crystal & space group & method & result \\
\hline
hexagonal Na$_{2}$AgAuTe$_{2}$ & No. 187 & PBEsol & elastic constant C33 23.25 GPa; elastic constant C44 7.37 GPa; Poisson's ratio (Hill average) 0.335; longitudinal speed of sound in a polycrystal 2.784 km/s; transverse speed of sound in a polycrystal 1.386 km/s; elastic Debye temperature 156.5 K \\
YAgCuSi2 & I-4m2 & HSE06 & elastic constant C33 201.4 GPa; elastic constant C44 84.07 GPa; Poisson's ratio (Hill average) 0.238; longitudinal speed of sound in a polycrystal 5.735 km/s; transverse speed of sound in a polycrystal 3.365 km/s; elastic Debye temperature 430.7 K \\
SrMgAu2Si2 & P-3m1 & HSE06 & elastic constant C33 92.49 GPa; elastic constant C44 32.99 GPa; Poisson's ratio (Hill average) 0.269; longitudinal speed of sound in a polycrystal 4.207 km/s; transverse speed of sound in a polycrystal 2.366 km/s; elastic Debye temperature 287.3 K \\
trigonal Cd$_{5}$HgS$_{5}$Se & No. 156 & PBEsol & elastic constant C33 92.08 GPa; elastic constant C44 14.26 GPa; Poisson's ratio (Hill average) 0.372; longitudinal speed of sound in a polycrystal 3.855 km/s; transverse speed of sound in a polycrystal 1.741 km/s; elastic Debye temperature 198.9 K \\
hexagonal Ni$_{3}$InSn$_{2}$ & No. 191 & PBEsol & elastic constant C33 247.3 GPa; elastic constant C44 56.07 GPa; Poisson's ratio (Hill average) 0.302; longitudinal speed of sound in a polycrystal 4.851 km/s; transverse speed of sound in a polycrystal 2.582 km/s; elastic Debye temperature 335.5 K \\
trigonal TaNbCN & No. 164 & PBEsol & elastic constant C33 697.7 GPa; elastic constant C44 206.7 GPa; Poisson's ratio (Hill average) 0.237; longitudinal speed of sound in a polycrystal 7.219 km/s; transverse speed of sound in a polycrystal 4.237 km/s; elastic Debye temperature 627.0 K \\
tetragonal LaPtAs & No. 109 & HSE03 & elastic constant C33 215.0 GPa; elastic constant C44 36.81 GPa; Poisson's ratio (Hill average) 0.330; longitudinal speed of sound in a polycrystal 4.149 km/s; transverse speed of sound in a polycrystal 2.089 km/s; elastic Debye temperature 246.6 K \\
tetragonal ordered In$_{0.5}$Al$_{0.5}$S & No. 140 & PBEsol & elastic constant C33 123.8 GPa; elastic constant C44 25.33 GPa; Poisson's ratio (Hill average) 0.228; longitudinal speed of sound in a polycrystal 4.440 km/s; transverse speed of sound in a polycrystal 2.636 km/s; elastic Debye temperature 309.7 K \\
CaAlGeH & P3m1 & PBEsol & elastic constant C33 59.19 GPa; elastic constant C44 40.05 GPa; Poisson's ratio (Hill average) 0.202; longitudinal speed of sound in a polycrystal 5.650 km/s; transverse speed of sound in a polycrystal 3.452 km/s; elastic Debye temperature 440.5 K \\
rhombohedral KLiTlSb & No. 160 & PBEsol & elastic constant C33 19.95 GPa; elastic constant C44 7.27 GPa; Poisson's ratio (Hill average) 0.284; longitudinal speed of sound in a polycrystal 2.463 km/s; transverse speed of sound in a polycrystal 1.354 km/s; elastic Debye temperature 142.4 K \\
hexagonal Sr$_{2}$NiCuAs$_{2}$ & No. 187 & HSE06 & elastic constant C33 100.8 GPa; elastic constant C44 35.71 GPa; Poisson's ratio (Hill average) 0.264; longitudinal speed of sound in a polycrystal 4.537 km/s; transverse speed of sound in a polycrystal 2.568 km/s; elastic Debye temperature 303.2 K \\
tetragonal ZnRuAs & No. 129 & HSEsol & elastic constant C33 288.1 GPa; elastic constant C44 50.85 GPa; Poisson's ratio (Hill average) 0.293; longitudinal speed of sound in a polycrystal 5.457 km/s; transverse speed of sound in a polycrystal 2.954 km/s; elastic Debye temperature 394.7 K \\
rhombohedral TaW$_{6}$ & No. 166 & HSE06 & elastic constant C33 500.5 GPa; elastic constant C44 172.0 GPa; Poisson's ratio (Hill average) 0.285; longitudinal speed of sound in a polycrystal 5.244 km/s; transverse speed of sound in a polycrystal 2.875 km/s; elastic Debye temperature 378.1 K \\
tetragonal YCu$_{2}$GeSi & No. 107 & PBEsol & elastic constant C33 203.8 GPa; elastic constant C44 83.47 GPa; Poisson's ratio (Hill average) 0.258; longitudinal speed of sound in a polycrystal 5.678 km/s; transverse speed of sound in a polycrystal 3.245 km/s; elastic Debye temperature 428.1 K \\
trigonal GeScSbSe & No. 156 & rVV10 & elastic constant C33 29.93 GPa; elastic constant C44 1.19 GPa; Poisson's ratio (Hill average) 0.395 \\
BaLaAl2Ge2 & P-3m1 & PBEsol & elastic constant C33 83.75 GPa; elastic constant C44 48.87 GPa; Drude plasma energy (mean over directions) 3.212 eV; Drude plasma energy (in the basal plane) 3.503 eV; Drude plasma energy (along c) 2.531 eV; resistivity times mean free path, ρλ (mean over directions) 23.80 10⁻¹⁶ Ω m² \\
hexagonal Sc$_{3}$NiGa$_{2}$Al$_{3}$ & No. 189 & PBEsol & elastic constant C33 177.6 GPa; elastic constant C44 102.7 GPa; Poisson's ratio (Hill average) 0.197; longitudinal speed of sound in a polycrystal 6.774 km/s; transverse speed of sound in a polycrystal 4.162 km/s; elastic Debye temperature 534.9 K \\
tetragonal CaAg$_{2}$In & No. 123 & vdW-DF-cx & elastic constant C33 69.56 GPa; elastic constant C44 31.38 GPa; Poisson's ratio (Hill average) 0.330; longitudinal speed of sound in a polycrystal 3.553 km/s; transverse speed of sound in a polycrystal 1.791 km/s; elastic Debye temperature 213.9 K \\
tetragonal YZrPb & No. 129 & PBEsol & elastic constant C33 154.7 GPa; elastic constant C44 34.24 GPa; Poisson's ratio (Hill average) 0.311; longitudinal speed of sound in a polycrystal 3.819 km/s; transverse speed of sound in a polycrystal 2.001 km/s; elastic Debye temperature 225.1 K \\
KRb2InCl6 & R-3 & PBEsol & elastic constant C33 20.31 GPa; elastic constant C44 3.73 GPa; Poisson's ratio (Hill average) 0.392; longitudinal speed of sound in a polycrystal 2.715 km/s; transverse speed of sound in a polycrystal 1.144 km/s; elastic Debye temperature 122.3 K \\
trigonal Rh$_{3}$Ag$_{2}$Sb & No. 164 & HSE06 & elastic constant C33 304.4 GPa; elastic constant C44 38.08 GPa; Poisson's ratio (Hill average) 0.393; longitudinal speed of sound in a polycrystal 4.492 km/s; transverse speed of sound in a polycrystal 1.883 km/s; elastic Debye temperature 253.5 K \\
tetragonal Na$_{2}$MgH$_{4}$ & No. 139 & PBEsol & elastic constant C33 59.85 GPa; elastic constant C44 26.29 GPa; Poisson's ratio (Hill average) 0.198; longitudinal speed of sound in a polycrystal 6.648 km/s; transverse speed of sound in a polycrystal 4.079 km/s; elastic Debye temperature 581.6 K \\
hexagonal Ti$_{4}$Ni$_{3}$ & No. 191 & PBEsol & elastic constant C33 279.5 GPa; elastic constant C44 59.63 GPa; Poisson's ratio (Hill average) 0.285; longitudinal speed of sound in a polycrystal 6.563 km/s; transverse speed of sound in a polycrystal 3.598 km/s; elastic Debye temperature 504.2 K \\
rhombohedral CaAl$_{2}$B$_{2}$O$_{7}$ & No. 155 & PBEsol & elastic constant C33 168.2 GPa; elastic constant C44 15.44 GPa; Poisson's ratio (Hill average) 0.350; longitudinal speed of sound in a polycrystal 7.882 km/s; transverse speed of sound in a polycrystal 3.787 km/s; elastic Debye temperature 537.2 K \\